Q: What does DFT (PBEsol) give for MgBe4SSe4 in R3m, #160 (+2% (10-10) biaxial strain)?
A: The average volume per atom is 18.5 Å^3/atom.

Q: What does DFT (PBEsol) give for Sc2PdGa2 in P4/mbm, #127?
A: The average volume per atom is 17.6 Å^3/atom.

Q: What does MACE-MPA-0 (machine-learned potential) give for ordered IrNiGe0.5Si0.5 in P4mm, #99?
A: The average volume per atom is 12.8 Å^3/atom.

Q: What does rev-vdW-DF2 give for InSbSSe2 in P3m1, #156 ([11-20] axis strained uniaxially by -0.5%)?
A: The average volume per atom is 25.5 Å^3/atom.

Q: What does r2SCAN meta-GGA give for NbMoCu3Al3 in Pmm2, #25 ([001] axis strained uniaxially by +1.2%)?
A: The average volume per atom is 14.3 Å^3/atom.

Q: What does revTPSS give for Mg6SnSiNF in F-43m, #216 ([111] axis strained uniaxially by -2.4%)?
A: The average volume per atom is 16.3 Å^3/atom.

Task: estimate the r2SCAN meta-GGA result for Sc2CrPt9 in P4/mmm, #123.
Answer: average volume per atom 15.5 Å^3/atom

Task: estimate the PET-OMat-S (machine-learned potential) result for Fe3Co2PtNi6 in Pm, #6.
Answer: average volume per atom 11.5 Å^3/atom

Task: estimate the DFT (PBEsol) result for ordered Cd0.375Hg0.25Zn0.375S in P3m1, #156 ([0001] axis strained uniaxially by -1%).
Answer: average volume per atom 22.7 Å^3/atom

Q: What does DFT (PBEsol) give for PdSnF6 in R-3m, #166?
A: The average volume per atom is 12.9 Å^3/atom.

Task: estimate the rVV10 result for NbS2 in R-3m, #166 (+1.2% (0001) biaxial strain).
Answer: average volume per atom 20.8 Å^3/atom

Q: What does DFT (PBEsol) give for ordered ScGa2Al0.5In0.5O6 in C2, #5 ([100] axis strained uniaxially by +1%)?
A: The average volume per atom is 11.4 Å^3/atom.